crystal & symmetry & case & functional & remark & result \\
\hline
Ta5Mn4Ni & P4/mmm & +3% biaxial strain in the (001) plane & HSE & doubtful & density of states within about 0.2 eV of the Fermi energy 0.392 states/eV per atom \\
PbZr$_2$B & R$\bar{3}$m & - & MACE-MPA-0 (machine-learned potential) & - & E$_f$ -0.48 eV per atom \\